r2SCAN run on NaMgPO4 (Pnma) finished: electron effective mass m* = 0.49 m_e
r²SCAN+rVV10 run on Tl3TeCl (C2/m) finished: electron effective mass m* = 0.35 m_e
r2SCAN run on TlPuVO6 (C2) finished: electron effective mass m* = 20.00 m_e
r²SCAN+rVV10 run on C11H16O8 (P21) finished: electron effective mass m* = 11.00 m_e
r²SCAN+U run on Na2GaMoF8 (Cmmm) finished: electron effective mass m* = 0.94 m_e
r2SCAN run on Ti2Pt2InSb (I-42d) finished: electron effective mass m* = 1.10 m_e
r²SCAN+rVV10 run on Rb2SiSe4 (C2/m) finished: electron effective mass m* = 1.30 m_e
r2SCAN run on CsPb2GaF8 (P-1) finished: electron effective mass m* = 0.69 m_e
r²SCAN+rVV10 run on Tl2HfCl4F2 (C2/m) finished: electron effective mass m* = 1.50 m_e
r²SCAN+rVV10 run on K2SrNpS4 (P2/m) finished: electron effective mass m* = 9.70 m_e
r2SCAN run on SmCuO2 (R-3m) finished: electron effective mass m* = 0.65 m_e
r2SCAN run on ScSnNbO6 (P42nm) finished: electron effective mass m* = 1.20 m_e
r²SCAN+rVV10 run on C13H14N6O3 (P-1) finished: electron effective mass m* = 27.00 m_e
r²SCAN+U run on Cr4OF11 (P2) finished: electron effective mass m* = 4.30 m_e
r²SCAN+rVV10 run on C4H2Ag2O4 (P21/c) finished: electron effective mass m* = 1.60 m_e
r²SCAN+rVV10 run on BiCdI (P21/m) finished: electron effective mass m* = 0.21 m_e
r2SCAN run on barentsite (Na7Al(CO3)2(HCO3)2F4) finished: electron effective mass m* = 0.61 m_e
r²SCAN+U run on K2CuFeCl6 (Fm-3m) finished: electron effective mass m* = 0.94 m_e
r²SCAN+rVV10 run on C8H12B2N4O5 (P21212) finished: electron effective mass m* = 4.00 m_e
r²SCAN+rVV10 run on FrTlI2 (R-3m) finished: electron effective mass m* = 0.44 m_e
r²SCAN+rVV10 run on Rb3Nd2TbTe6 (C2/m) finished: electron effective mass m* = 0.49 m_e
r²SCAN+rVV10 run on CdGa2Br2Cl2 (C2/m) finished: electron effective mass m* = 0.53 m_e
r²SCAN+rVV10 run on CeS3 (P21/m) finished: electron effective mass m* = 18.00 m_e
r²SCAN+rVV10 run on BiScS3 (P21/m) finished: electron effective mass m* = 0.65 m_e
r2SCAN run on NaIn(CO3)2 (R-3) finished: electron effective mass m* = 0.96 m_e
r²SCAN+U run on RbCo(SO4)2 (C2/m) finished: electron effective mass m* = 6.10 m_e
r²SCAN+rVV10 run on C4H10K2O12P4Zn2 (P-1) finished: electron effective mass m* = 0.72 m_e
r²SCAN+U run on VO2 (P-1) finished: electron effective mass m* = 2.80 m_e
r2SCAN run on Li3B7O12 (P-1) finished: electron effective mass m* = 0.75 m_e
r2SCAN run on SiO2 (P212121) finished: electron effective mass m* = 0.55 m_e; vs experimental value: SiO2 (amorphous): electron mass = 0.5 m_e (film, tunnelling effective mass, thermally grown thin oxide, Fowler-Nordheim tunnelling)
r²SCAN+rVV10 run on CdHF (Fmmm) finished: electron effective mass m* = 0.19 m_e
r2SCAN run on PbPt(SO4)2 (C2/m) finished: electron effective mass m* = 2.00 m_e